DFT results

- Mn2 O6 Y1 [P$\bar{3}$1m]: PBEsol+DMFT highest long-lived on-site d-electron moment in the paramagnetic (PM) phase 2.380 μB, maximum instantaneous local moment of a d shell 2.763 μB
- Pd1 Ru6 Sn4 [P3m1]: r2SCAN net magnetic moment μ 0.32 μB per atom
- Fe1 Sb1 Ti1 [P6$_3$mc]: HSE06 (remark: doubtful) net magnetic moment μ 0.52 μB per atom
- Mo3 S7 Se1 V1 [Cm], at the lattice parameters of TaMo$_3$S$_7$Se: r2SCAN+D3(BJ) mean NN distance 2.397 Å, average distance from the V site to its 6 nearest neighbors 2.362 Å
- Co1 Fe6 Mn1 [P4/mmm], -1.5% uniaxial strain parallel to [001]: PBEsol unit-cell parameter a 3.960 Å, lattice constant c 5.501 Å, density ρ 8.640 g/cm^3, mean NN distance 2.408 Å, shortest Co–X distance (X in the first shell) 2.416 Å, longest Co bond length in the first coordination shell 2.416 Å
- Al1 Cu3 Ti1 [R$\bar{3}$m], ordered R$\bar{3}$m structure with 57% unlike-atom pairs: r2SCAN mean atomic volume 13.2 Å³ per atom
- Ga2 In3 N1 Sb4 [Imm2]: PET-MAD-S 1.6 (machine-learned potential) lowest optical phonon frequency at Γ (imaginary shown as negative) -189.8 cm^-1
- CsInZnSe2 [Cmme]: PBEsol (remark: doubtful: the gap is so narrow that the bands may be crossed or inverted) calculated smallest valence-to-conduction band gap at the same k-point 0.248 eV
- C2 Nb1 V1 [P$\bar{6}$m2], at 5 GPa: revTPSS electronic density of states near the Fermi level (within about 0.2 eV) 0.516 states/eV per atom, average v$_F$ 3.891 10⁵ m/s
- C$_{26}$H$_8$Br$_2$F$_{14}$N$_2$O$_4$ [P$\bar{1}$]: rVV10 heat of formation -0.72 eV atom⁻¹
- Br2 Cr1 I1 [C2], alternating spin-up and spin-down (001) planes: HSE12 largest on-site spin moment 3.113 μB
- Au1 Li1 Ti1 [I4mm]: PBEsol (remark: not the ground state) mean atomic volume 15.4 Å³ per atom